BaCa3S4 (Cmmm) was studied in r2SCAN, where its elastic Debye temperature equals 379.7 K.